Simulation summary

* amorphous SiO2 terminated with 2.1 OSiMe3 and 2.1 OH per nm², C atom (in C7H6O; bonded to H, O and C, and to C of the surface) of reacted benzaldehyde (turned into C8H9O (with CH3 from the slab, on Si)), at a coverage of 0.69/nm²: r2SCAN ΔSCF on r2SCAN+rVV10 geometries (remark: its lab check passed, but had no case like this; one small patch, and a learned potential made the glass; the surface is metastable, as it has a lower form; other products may be lower) binding energy Eb of the carbon 1s level with respect to the vacuum level of the surface without adsorbates (calibrated to one measured line) 291.46 eV
* cubic cobalt monoaluminide (Pm-3m), tensile axis ∥ [100], all other σij = 0: r2SCAN meta-GGA (remark: run without spin, though a magnetic state lies lower at the highest stress; past the first instability in r2SCAN) dilatation at 27.5% applied strain in tension 8.8 %, dilatation at 30% applied strain in tension 9.7 %, dilatation at 32.5% applied strain in tension 10.7 %, dilatation at 35% applied strain in tension 11.9 %, dilatation at 37.5% applied strain in tension 13.1 %, dilatation at 40% applied strain in tension 14.4 %
* bare monoclinic HfO2(001), surface Hf atom (bonded to 6 O, and to F of the adsorbate; 1.2 Å below the adsorbate-free surface's top heavy atom) beside reacted MoF6 (split into F4Mo (on Hf and O) and 2 × F (on Hf)), coverage 0.95 per nm²: r2SCAN on r2SCAN+rVV10 geometries (remark: the surface is metastable, as it has a lower form; other products may be lower) ground-state q_Bader(Hf) 2.65 e, Bader charge of Hf with the core hole (hole charge included) 2.81 e
* restructured clean m-ZrO2(001) after substituting 2 F for each of 8.4 O atoms per nm², lateral cell area of 1.07 nm²: HSE06//r2SCAN+rVV10 (remark: a rebuilt layer, which a real surface needn't reach) Ev of the slab's upper half relative to E_vac -10.49 eV, CBM of the slab's upper half vs. vacuum -4.65 eV
* sapphire (aluminum(III) oxide), Ca_Al–Si_Al center, defect charge of -2: r2SCAN meta-GGA Q_O (Bader, single atom at r = 3.2 Å from the defect centre) -1.64 e, average Bader charge of 2 O atoms 3.4 Å from the defect center -1.67 e, Q_Al (Bader, single atom at r = 3.5 Å from the defect centre) 2.52 e, Q_O (Bader, single atom at r = 3.7 Å from the defect centre) -1.62 e, Q_O (Bader, single atom at r = 4.0 Å from the defect centre) -1.64 e
* In-Ga-Zn oxide (amorphous, 3:1:1 metal atomic ratio), In atom (neighbours O at 2.10, 2.11, 2.20 and 2.21 Å; H at 1.82 Å; nearest metal In at 3.24 Å; 1.82 Å from the defect) at an O vacancy with one H 3.9 Å away (charge +1; as H on metal; the missing O was bonded to 1 In and 3 Zn; the metals nearest to the vacant site are Zn at 2.0 Å, Zn at 2.1 Å, Zn at 2.4 Å, In at 2.5 Å and In at 3.0 Å): r2SCAN ΔSCF (remark: not checked against measurements; a learned potential made the glass; without the cell's charged background, about 0.2 eV higher per unit of positive charge) ΔBE(In 3d) relative to the In mean in the defect-free film 0.23 eV
* diamond cubic Si (Fd-3m), W on Si's site, charge -1, spin 1/2, about D2d symmetry, nucleus: Si with 4 Si at 2.36 Å, 6.66 Å from the atom with the most spin, mean of 8 alike: r2SCAN on HSE06 geometries (remark: the isotropic part lacks core polarization) ²⁹Si Fermi contact term 3.12 MHz, silicon-29 dipolar hyperfine coupling constant (A∥ − A_iso)/2 0.05 MHz
* CHCHCCHC/NiAl(100) (Al-terminated): rev-vdW-DF2 (remark: this method missed its lab check) formation energy (reference species: CH4(g), H2(g)) 5.13 eV
* hydrogenated amorphous silicon carbonitride (SiCN:H) with 21% H (modelled as Si46N32C26H28), reaction Si-H + H2 → Si-H + H2 of one molecule with one Si-H bond, at one 1.49 Å bond picked as typical, with the attacked Si bonded to 1 H, 1 N and 2 C, and the leaving H to 1 Si, in the product: r2SCAN+rVV10 (remark: the glass is a bond-switching model) net charge on the attacked Si by Bader partitioning 2.80 e, Bader effective charge of the attacking H atom from the molecule -0.67 e
* CH3CH2OH* → CH2CH2OH* + H* on Ru(0001) precovered with 1.3 hfac nm⁻², 1.59 nm² cell, hfac: hexafluoroacetylacetonate: harmonic transition-state theory on rev-vdW-DF2 (remark: this method missed its lab check on clean surfaces' barriers) log₁₀ of the forward rate constant kf (s⁻¹) at 200 °C 5.4, log₁₀ of the forward rate constant kf (s⁻¹) at 300 °C 6.6, log₁₀ of the forward rate constant kf (s⁻¹) at 400 °C 7.5, log10 of the reverse rate coefficient in s⁻¹ per surface site at 300 °C, for unit coverages of the reacting species 5.4
* the transition state for diffusion of Si into the Cu(100) surface, 1.7 Si atoms/nm², between its most stable site on the surface and that 2.15 to 4.3 Å deep: rev-vdW-DF2 (remark: a whole plane shifted sideways, so it may depend on the slab's size; the saddle leads to a state with a displaced host atom) maximum host-atom displacement 1.08 angstrom, elastic strain energy stored in the host lattice 2.85 eV
* threefold-coordinated Ga atom with one dangling bond and three N neighbours, near the interface between Al2O3 and Al0.25Ga0.75N(0001), 0.9 Å into the Al0.25Ga0.75N from interface 1, the Ga face, (0001), of Al0.25Ga0.75N against Al2O3, total charge 0, reaction: Ga-H + NH3 → Ga-NH2 + H2: RPBE + transition-state theory with a kT/h prefactor (remark: one path at one site in one model; an end point may not be fully relaxed; not checked against measurements) lg(kf/s⁻¹), ZPE-corrected, at 125 °C 3.8, lg(kf/s⁻¹), ZPE-corrected, at 400 °C 7.7, log10 kr (s⁻¹, ZPE-corrected, T = 125 °C) 4.2, log10 kr (s⁻¹, ZPE-corrected, T = 400 °C) 8.0